Computed values

compound	space group	case	theory	result
Ti2NbAl5	Pmm2	-1% biaxial strain in the (100) plane	DFT (PBE)	unit-cell parameter a 3.946 angstrom; b 3.998 angstrom; c-axis length 8.105 angstrom; density 4.202 g/cm³; nearest-neighbor distance averaged over all atoms 2.756 angstrom; shortest Al–neighbor distance in the first coordination shell 2.722 angstrom
Ti3Nb3Al2C4	P3m1, #156	-	DFT (r2SCAN)	unit-cell parameter a 3.111 angstrom; c-axis length 18.73 angstrom; density 5.545 g/cm³; nearest-neighbor distance averaged over all atoms 2.261 angstrom